DFT results

c-BN, F_i defect, in the q = -1 charge state by r2SCAN + T-matrix (remark: not checked against measurements; the defect's scattering is probably a little low; a weak resonance can come from the cell's size) => phonon frequency at the scattering resonance 7.9 THz
cubic diamond (C), B_i defect, neutral charge state with 1 unpaired electron by HSE06 (partly with r2SCAN force constants) + T-matrix (remark: not checked against measurements; leaves out scattering by the defect's spin or reorientation; from a small supercell, whose images affect the defect strongly) => phonon frequency at the scattering resonance 9.7 THz